DFT results

According to r2SCAN+rVV10, a surface O atom (bonded to Si, and to Mo of the adsorbate; 0.3 Å below the adsorbate-free surface's top heavy atom) beside the adsorbed product of the step O-H* + MoOCl4 → O-MoCl4(OH)* on (101) surface of α-cristobalite SiO<sub>2</sub> with a single-silanol density of 4.9 nm⁻² (coverage 0.61 per nm²) (remark: the product may have lower forms) has an O–Si bond length of 1.64 Å and a length of the O-Mo bond to the adsorbed species of 1.87 Å.